DFT results

initially adsorbate-free anatase TiO2(001) with 10.9 × 10¹⁴ O atoms/cm² replaced, 2 F for each O, surface area of 1.28 nm² per cell / HSE06//r2SCAN+rVV10 (remark: a rebuilt layer, which a real surface needn't reach; the starting surface has a lower form) / ΔE_vac vs. the unmodified surface (referenced to the potential deep in the slab) 2.47 eV
bare Ir(111), ordered monolayer of the thiol C12H23F3S (R-SH → RS* + ½ H2, R = 12,12,12-trifluorododecyl), 3.93 molecules per nm², 1 per cell / r2SCAN+rVV10 on rev-vdW-DF2 geometries (remark: not checked against measurements; a thicker slab probably binds a little more strongly) / ΔE_rxn per molecule (vs uncoated surface + gas, negative if favourable) -3.01 eV
wurtzite ZnO(0001) fluorinated with 5.6 bridging F nm⁻², etch step *ZnF + *O + HF(g) + HF(g) → *ZnF-F + *O-H + HF(g), where F is shared with Zn and Zn (HF splitting its H-F bond over ZnF and O, with a second HF as the proton's relay), initial-state bond distances from one O at the site to Zn: 1.95, 2.01, 2.04 and 2.05 Å, surface cell of 1.08 nm² / HSE06-D3(BJ)//r2SCAN+rVV10 (remark: the polar slab has an unscreened field) / calculated band gap of the thin slab before the reaction step, including surface states 2.91 eV / HOMO level of the slab before the etch step (E_vac = 0) -7.64 eV / E_LUMO (slab, before reaction, vs. vacuum) -4.73 eV / calculated thin-slab band gap including surface states after the reaction step and removal of any gaseous product 2.95 eV / vacuum-referenced energy of the slab's highest occupied state after reaction and desorption of any volatile product -7.80 eV / E_LUMO of the reacted slab (E_vac = 0, any gas product removed) -4.85 eV
monoclinic ZrO2, point defect Zn_Zr, overall spin moment 1 μB when the defect charge is -1, 0 μB when it is -2 / DFT-r2SCAN (remark: one charge is never the lowest (negative U); such barriers missed their lab check, and real ones can be far lower) / classical thermal barrier for electron capture from the 1D configuration-coordinate model, starting charge state -1 1.10 eV
amorphous Ga-Zn-O with Ga:Zn = 1:1, Ga atom (bonded to 4 O; 3.91 Å from the defect) at interstitial H (charge -1; as H on metal; nearest metals Zn at 1.6 Å, Zn at 1.8 Å, Ga at 3.1 Å, Ga at 3.1 Å and Zn at 3.3 Å) / HSE06 on r2SCAN geometries (remark: such values missed their lab check; a learned potential made the glass; usually not the lowest form at this charge; the sign means little, as η is near 1) / C_Q (e²qQ/h) of ⁷¹Ga 14.2 MHz
N replacing O near the interface of an amorphous Al2O3 layer on amorphous InGaZnO4, z = 1.4 Å into a-Al2O3 (z = 0 at interface 2), bonding neighbors: 3 Al / HISS (remark: one site in one model; a metastable level in HSE06; the same calculation in HSE06 missed its lab check) / trap energy ET − EV for the +1/0 transition, with respect to the a-InGaZnO4 valence band 1.04 eV
Cu [Fm-3m], K migration by the vacancy mechanism, on Cu's site, paired with a vacancy of Cu / DFT-r2SCAN (remark: not checked against measurements) / 3D migration barrier 1.24 eV / peak energy of the highest impurity–vacancy exchange step, measured from the most strongly bound impurity–vacancy pair 1.24 eV / impurity–vacancy binding energy (positive if attractive) 1.16 eV
OH/H-terminated Ge(100)-(2×1) (one of each per dimer, all OH on one side of the row), etch step (*Ge)2(*GeH)Ge(OH) + HF(g) + H2O(g) → (*Ge)2GeF(OH) + *GeH2 + H2O(g) (HF breaking the Ge-Ge dimer bond, with H2O as the proton's relay), Ge centre, initial d(Ge–O) = 1.80 Å, d(Ge–Ge) = 2.44, 2.45, 2.51 Å, breaking the bond initially 2.51 Å long, 1.28 nm² cell / RPBE//r2SCAN+rVV10 (remark: not checked against measurements) / total adsorption energy of the two co-adsorbed reactants (negative for exothermic adsorption) -0.78 eV / ΣE(isolated products) − ΣE(isolated reactants) -0.09 eV / ΔE_rxn from isolated reactants to adsorbed products (before desorption) -0.30 eV / desorption energy of the gas-phase product 0.21 eV
Si2N2O [No. 36], (Vac_O–N_O) defect complex, lowest-energy structure taken separately for each charge / DFT-r2SCAN (remark: not checked against measurements) / minimum eigenvalue of the elastic dipole tensor P(q = +1), electron chemical potential at the VBM (positive for a defect that expands the host) 4.9 eV / intermediate principal value of the elastic dipole tensor (positive = expansive) for charge state +1, Fermi level at the VBM 6.5 eV / largest eigenvalue of the defect force-dipole tensor at charge +1, with the Fermi level at the valence band edge (positive when the defect expands the lattice) 8.3 eV
BaZrO3 perovskite with combined Bi_Ba and K_Ba substitution (1 and 1 per 8 f.u.), configuration: lowest-energy found, stress: none, space group: Pm, axes: pseudocubic (a ≤ b ≤ c) / r2SCAN+rVV10 (remark: not checked against measurements; includes local shifts around the defects) / polar displacement parallel to a averaged over zirconium sites 0.000 angstrom / site-averaged Zr polar displacement δb 0.044 angstrom / site-averaged Zr polar displacement δc 0.062 angstrom
α-cristobalite SiO2(101) surface with 4.9 single silanol groups per nm², band of the bend of OH bonded to Hf and Si (one mode per cell) at the reacting site after the step O-H* + HfI4 → O-HfI3* + HI, in-plane cell area of 1.6 nm² / DFT-PBEsol (remark: not checked against measurements; the product may have lower forms) / out-of-plane IR intensity per cell 110 km/mol
the aqueous cleavage of the Si-O bond of Si(CH2OH)(OH)2-OSiH3 (a cluster model of a low-k film or a silane's monolayer) by HF with H3O⁺, 3 further explicit waters, etchant at 1 mol/L, its parts already together, associative path / ωB97M-V/SMD//B3LYP-D4 (remark: this method missed its lab check) / ΔGRC relative to isolated reactants (T = 25 °C) 11.7 kJ/mol / Gibbs free energy of the first transition state (Si-F bond formation and H transfer) relative to the separated reactants at 25 °C 47.3 kJ/mol / ΔG of the first intermediate (adduct) vs. separated reactants at 25 °C 40.6 kJ/mol / G(INT2, adduct) − G(separated reactants) at 25 °C 24.0 kJ/mol / Gibbs energy ΔG of the post-reactive complex relative to the reactants at infinite separation (25 °C) 8.8 kJ/mol
Mo substituting for Al near the interface of amorphous Al2O3 on single-layer MoS2, z = 2.0 Å into a-Al2O3 (z = 0 at interface 1), bonding neighbors: 4 O / HSE06+D3(BJ) (remark: one site in one model; the glass itself may hold the carrier; includes a wider rearrangement of the stack; the defect moves or rebonds away from this site; not converged with the cell's size; an unsure charge correction; this method missed its lab check; includes rebonding) / mass-weighted distortion ΔQ (+3/+2) 15.6 amu^½ Å
amorphous In-Ga-O with In:Ga = 1:2, 13 O atoms (those within 4 Å of the defect) at an O vacancy (charge +2; the missing O was bonded to 3 In and 1 Ga; nearest metals In at 2.3 Å, In at 2.3 Å, Ga at 2.5 Å, In at 2.9 Å and Ga at 3.6 Å) / DFT-r2SCAN (remark: not checked against measurements; a learned potential made the glass; includes a lasting rearrangement of the glass; without the cell's charged background, about 0.2 eV higher per unit of positive charge) / mean initial-state O 1s core-level shift (CLS) in binding energy vs. the same atoms without the defect 0.28 eV
V_O + 2H defect close to the orthorhombic Hf0.5Zr0.5O2(100)/amorphous SiO2 interface, 5.7 Å from interface 1 on the amorphous SiO2 side / HISS (remark: one site in one model; includes a wider rearrangement of the stack; not checked against measurements) / energy released on binding 2 free H atoms at constant charge +2 6.69 eV / energy released on binding 2 free H atoms at constant charge +1 4.19 eV / binding energy (positive if bound) relative to 2 free H atoms (Fermi level at mid-gap of orthorhombic Hf0.5Zr0.5O2) 6.69 eV
NiSi2 [No. 225], point defect Cr_Ni / RPBE on r2SCAN geometries (remark: not checked against measurements) / solution energy of Cr relative to bulk Cr and bulk Ni 0.78 eV
Ru65Mo35 as a non-crystalline solid, generated by melt quenching / r2SCAN on PBEsol geometries (remark: a learned potential made the glass) / rough relative contribution of ruthenium to the PDOS at the Fermi level 69 % / rough relative contribution of molybdenum to the PDOS at the Fermi level 31 %
hydroxylated MgO(111) (13.1 bridging OH/nm²) after OH → Br exchange at 9.8 sites per nm², removal of one surface atom as MgBr2(g), surface area of 0.92 nm² per cell / HSE06//r2SCAN+rVV10 (remark: not checked against measurements; a rebuilt layer, which a real surface needn't reach; an upper bound) / energy of removal at the most favourable site found, using surface ligands where any are needed 1.47 eV
w-AlN with 6.25% Si and 2.08% compensating vacancies on the cation sublattice, (0001) film, 0% biaxial strain, Al44Si3N48 SQS cell, homogeneous polarization switching via the h-BN-like structure / HSE06 on r2SCAN+rVV10 geometries / calculated band-gap energy (at the transition state) 4.7 eV
GaN:Y (P6_3mc, N_Y = 6.1×10²⁰ cm⁻³, substitutional on 1.39% of the Ga sublattice), periodic dopants in the neutral charge state, lattice vectors of the r2SCAN-relaxed undoped host, spin-orbit effects omitted / TASK on r2SCAN geometries (remark: not checked against measurements) / calculated band gap Eg of the undoped host 2.982 eV / calculated doped-supercell band gap (filled to empty bands, sampled k-points) 3.031 eV
GaN, (F_i–Li_Ga) defect complex, charge -2, spin 1/2, about Cs symmetry, nucleus: Ga with 4 N at 1.88 to 1.97 Å, 1.88 Å from the atom with the most spin / PBEsol on HSE06 geometries / ⁶⁹Ga quadrupole coupling constant 19.5 MHz / N↑ − N↓ in the atom's Voronoi cell 0.001 electrons
GaAlAs2 (P-4m2) with Zn on 12.5% of the Al sites (1.4×10²¹ cm⁻³), ordered alloy, periodic array of neutral dopants, at the undoped r2SCAN lattice, no spin-orbit coupling / TASK on r2SCAN geometries (remark: not checked against measurements) / band velocity at EF normalised to the undoped value after correction for band folding by the dopant array 1.01 / unfolded-band spectral weight at kF 79 % / site-projected band weight on Zn (Fermi surface) 5.5 % / percentage contribution of the replaced atom to the undoped band at the Fermi level 1.0 %
W(110) (clean surface), surface W atom (bonded to 10 W, and to F of the adsorbate; level with the adsorbate-free surface's top heavy atom; one of 8 alike) beside the adsorbed product of the step WF4* → WF3* + F* (earlier: WF6 dissociates at its bond to F, then the fragment gives F to the face), adsorbate coverage of 0.88 per nm² / r2SCAN ΔSCF on r2SCAN+rVV10 geometries (remark: its lab check passed, but had no case like this; the product may have lower forms) / EB(W 4f7/2) (EF = 0, calibrated to one experimental line) 31.41 eV / W 4f7/2 core-level shift with respect to the substrate line 0.02 eV / initial-state W 4f7/2 chemical shift referenced to the substrate signal 0.19 eV / core-hole screening contribution to the W 4f7/2 BE shift relative to the substrate signal -0.17 eV
interstitial H near the SiO2/GaN(1-100) interface, z = 0.1 Å into a-SiO2 (z = 0 at interface 1), nearest bonded atoms 1 N at q = +1 and 1 N at q = -1 / DFT-r2SCAN (remark: one site in one model; the H stays a proton, with its electrons on the stack's own atoms; its depth differs with its charge; the same calculation in HSE06 missed its lab check) / U_eff = E(q+1) + E(q−1) − 2E(q) at q = 0 0.09 eV
GaF3(01-12) at its fivefold site, reaction Ga(NMe3)2* + 3 F* → Ga vacancy + GaF3(NMe3)2(g) at a top Ga atom (originally bonded to 5 F), 2.01 nm² cell / rev-vdW-DF2//r2SCAN+rVV10 (remark: not checked against measurements; a state may be metastable) / etch product desorption energy 2.21 eV
hydroxylated monoclinic HfO2(-111) slab carrying 2.3 bridging and 2.3 terminal OH groups per square nanometer, band of the symmetric Hf-O stretch of OH bonded to two Hf (mixed with the antisymmetric Hf-O stretch of O bonded to four Hf; one mode per cell) at the reacting site after the step O-HfCl3* + H2O → O-HfCl2(OH)* + HCl (earlier: HfCl4 binds at O-H and loses Cl as HCl), in-plane cell area of 1.3 nm² / rev-vdW-DF2 (remark: such values missed their lab check in r2SCAN+rVV10; the product may have lower forms; less sure, as it couples to atoms that were held) / harmonic wavenumber 496 cm^-1
perovskite-type SrHfO3 in which tin replaces 2 of the hafnium atoms in 8 formula units, one quasi-random atomic arrangement, vanishing stress tensor, symmetry P21/m, pseudo-cubic axes a, b, c from shortest to longest / PBEsol on r2SCAN+rVV10 geometries (remark: not checked against measurements) / average hafnium Born charge along a 5.71 e / average Born dynamical charge of Hf along b 5.63 e / Born effective charge along c averaged over all Hf ions 5.60 e / average oxygen Born charge along a -2.62 e / average Born dynamical charge of O along b -2.62 e / Born effective charge along c averaged over all O ions -2.62 e
hydroxylated α-Al2O3(0001) surface with 15.3 bridging OH groups per nm², band of the O-H stretch of hydrogen-bonded OH bonded to two Al and Hf (one mode per cell) at the reacting site after the step O-H* + O-Hf(OH)3* → (O)2Hf(OH)2* + H2O (earlier: HfCl4 binds at O-H and loses Cl as HCl, then H2O replaces the grafted group's Cl with OH, releasing HCl (three times)), in-plane cell area of 1.4 nm² / r2SCAN+rVV10 (remark: such values missed their lab check in r2SCAN+rVV10; the product may have lower forms; rough for a hydrogen-bonded group) / anharmonic wavenumber ν̃_anh (Morse approximation) 3262 cm^-1
SiH2CH3 on N(CH3)2-covered C54 TiSi2(111) (Si-terminated, initially 3.7 N(CH3)2/nm²), in-plane cell area 1.36 nm² / RPBE//rev-vdW-DF2 (remark: the same calculation in rev-vdW-DF2 missed its lab check on clean surfaces) / formation energy relative to CH4(g), SiH4(g) and H2(g) 1.27 eV / adsorption energy difference from the bare surface (positive if weaker) 0.93 eV
pristine (110) face of RuO2, ordered monolayer of the phosphonic acid C8H19O3P (R-PO(OH)2 → RPO3H* + H*, R = octyl, H* on a surface anion), 2.55 molecules/nm², 1 per cell / rev-vdW-DF2 (remark: this kind of calculation missed its lab check; r2SCAN+rVV10's magnetism here may be an artefact; without spin, though the layer may be magnetic) / monolayer thickness d between the uppermost atoms of the uncoated substrate and of the molecules, neglecting H 6.5 angstrom
protolysis AlH(CH3)2 + (CH3)3CNH2 → AlH((CH3)3CNH)(CH3) + CH4 (gas phase) / transition-state theory with Eckart tunneling on PW6B95-D3(BJ)//ωB97X-D3(BJ) (remark: the same calculation in ωB97M-V missed its lab check on rates) / common logarithm of the high-pressure limiting rate coefficient in cm³ molecule⁻¹ s⁻¹ at 100 °C -17.0 / common logarithm of the high-pressure limiting rate coefficient in cm³ molecule⁻¹ s⁻¹ at 200 °C -16.7 / common logarithm of the high-pressure limiting rate coefficient in cm³ molecule⁻¹ s⁻¹ at 300 °C -16.5 / common logarithm of the high-pressure limiting rate coefficient in cm³ molecule⁻¹ s⁻¹ at 400 °C -16.2
diffusion of the pair of substitutional Ge and a vacancy on Si sites along the (114)[1-10] symmetric tilt grain boundary in C11b WSi2 / RPBE (remark: not checked against measurements; may be too low, as the bulk's cell is small) / E_seg relative to the same defect in bulk WSi2 (negative = bound) -2.29 eV